Simulation summary

Crystal	Space group	Theory	E_mix (ref. Ba2PdS and Ba2PdTe, both Imma) [meV atom⁻¹]	Hole effective mass (harmonic mean over directions) [mₑ]
ordered Ba2PdTe0.75S0.25	#12	GGA-PBEsol	23.70	0.269